First-principles data

Si–O bond cleavage in Si(OH)3-OSi(OH)3 (a cluster model of SiO2) by F⁻ in aqueous solution, 6 further explicit waters, etchant at 1 mol/L, associative path
functional: LC-ωPBE-D3(BJ)/SMD//B3LYP-D4
remark: this method missed its lab check; the change with temperature is unreliable
log10 of the Eyring rate per bond in s⁻¹ (80 °C, 1 mol/L of etchant): 4.0

cleavage of the Ti–O bond by HCl in water for the Ti(OH)3-OTi(OH)3 cluster model of TiO2, 3 further explicit waters, etchant at 1 mol/L, its parts already together, a path on which the metal first binds the new group
functional: LC-ωPBE-D3(BJ)/SMD//B3LYP-D4
remark: this method missed its lab check; the change with temperature is unreliable; the metal has fewer neighbors than in many solids, so may react far more easily than its film; the metal may hold too few waters; ωB97M-V's barriers on metals are below measured ones; forms with a further bridge, which can be much lower, were left out
log10 of the Eyring rate per bond in s⁻¹ (80 °C, 1 mol/L of preassociated etchant): 5.3

the aqueous oxidation of the Si-Si bond of Si(SiH3)2(OH)-SiH3 (a cluster model of silicon) by HO2⁻, no further explicit waters, etchant at 1 mol/L, multistep oxidation
functional: r2SCAN-D4/SMD//B3LYP-D4
remark: this method missed its lab check; the change with temperature is unreliable; with so few waters the separated reactants lie too high, so the etchant seems too reactive
log10 of the Eyring rate per bond in s⁻¹ (80 °C, 1 mol/L of etchant): 5.9

acid hydrolysis of the Ta–O bond in the Ta2O5 cluster model TaO(OH)2-OTaO(OH)2 by aqueous H3O⁺, 3 further explicit waters, etchant at 1 mol/L, hydrolysis
functional: r2SCAN-D4/SMD//B3LYP-D4
remark: this method missed its lab check; the change with temperature is unreliable; the metal has fewer neighbors than in many solids, so may react far more easily than its film; the metal may hold too few waters; ωB97M-V's barriers on metals are below measured ones; forms with a further bridge, which can be much lower, were left out
log10 of the Eyring rate per bond in s⁻¹ (80 °C, 1 mol/L of etchant): 1.6
log10 of the Eyring rate per bond in s⁻¹ (160 °C, 1 mol/L of etchant): 3.6

the aqueous cleavage of the Si-O bond of SiF3-OSiH3 (a cluster model of SiO2) by H3PO4, 3 further explicit waters, etchant at 1 mol/L, associative path
functional: LC-ωPBE-D3(BJ)/SMD//B3LYP-D4
remark: this method missed its lab check; the change with temperature is unreliable
log10 of the Eyring rate per bond in s⁻¹ (80 °C, 1 mol/L of etchant): 3.9
log10 of the Eyring rate per bond in s⁻¹ (160 °C, 1 mol/L of etchant): 3.6

aqueous cleavage of the Si-O bond of Si(OH)2-O in the ring Si(OH)2O(Si(OH)2O)3 (a cluster model of SiO2) by HF with H3O⁺, 3 further explicit waters, etchant at 1 mol/L, its parts already together, associative path
functional: ωB97M-V/C-PCM//B3LYP-D4
remark: this method missed its lab check; the change with temperature is unreliable
log10 of the Eyring rate per bond in s⁻¹ (80 °C, 1 mol/L of preassociated etchant): 3.3

Ge–Si scission by HF2⁻(aq) in SiGe underneath its native oxide (cluster model: Ge(OSiH3)2(SiH3)-SiH3), 3 further explicit waters, etchant at 1 mol/L, associative path
functional: r2SCAN-D4/SMD//B3LYP-D4
remark: this method missed its lab check; the change with temperature is unreliable; rough, as its top isn't a saddle; ωB97M-V's barriers for Ge and SiGe are far above those from measured etch rates
log10 of the Eyring rate per bond in s⁻¹ (80 °C, 1 mol/L of etchant): -9.7

Si–N bond cleavage by aqueous OH⁻ in the silicon nitride cluster model Si(NH2)3-NHSiF3, 3 further explicit waters, etchant at 1 mol/L, associative path
functional: LC-ωPBE-D3(BJ)/SMD//B3LYP-D4
remark: this method missed its lab check; the change with temperature is unreliable; ωB97M-V's Si-N barriers are far below those from measured etch rates
log10 of the Eyring rate per bond in s⁻¹ (80 °C, 1 mol/L of etchant): 0.2